DFT results

Crystal, Space group, Case, Method, Result
BaAg2SiTe4, "I-42m, #121", -, r²SCAN+rVV10, energy of formation -0.61 eV/atom
Co3NiSi4(010) surface, "Pm, #6", -, r2SCAN, surface energy 2.15 J/m2
GdPd6Sn, Fm-3m, -, r2SCAN, energy of formation -0.66 eV/atom
NaLi2Tl3Cu2In2S10, "C2, #5", -, HSE06, computed least direct gap 0.92 eV; computed band gap with spin-orbit coupling 0.94 eV
YAgO2, "R-3m, #166", -, TASK, computed excess of the least direct gap over the band gap in TASK 0.91 eV
Nb3MoPdHg3C2, "P-3m1, #164", -, r2SCAN, volume 16.1 Å³/atom
YHf2Au7(110) surface, "P4/mmm, #123", -, r2SCAN, surface energy 1.06 J/m2
Pm29CdN29S, C2/m, -, r2SCAN, energy of formation -1.64 eV/atom
CaAl12Si4O27, "P-3, #147", -, HSE06, computed least direct gap 7.69 eV
ZnBeSiO4, "R-3, #148", -, r2SCAN, density 3.78 g/cm³; energy above competing phases 24 meV/atom; cohesive energy 5.63 eV/atom
Cu3Ga9O16, P-1, -, r²SCAN+U+rVV10, bulk modulus 183 GPa
ZnTa2N4(100) surface, "Fd-3m, #227", -, r2SCAN, surface energy 1.47 J/m2
Ba2MgPt2Zn, "P-4m2, #115", -, r2SCAN, surface energy of the lowest termination of the easiest face 0.22 J/m²; work function of the lowest termination of the easiest face 2.09 eV
CsZr18Se4S12, "Cmmm, #65", interstitial He, r2SCAN, binding energy of one added He atom -0.02 eV; volume that one added He atom takes up 0.8 Å³; change of the cell's net moment with one He atom added 0.00 μB
SrCoAl4, "Pmma, #51", -, PBEsol, bulk modulus 67 GPa
AlTi4N3, P63/mmc, (10-10) surface, PBEsol, surface energy 2.01 J/m2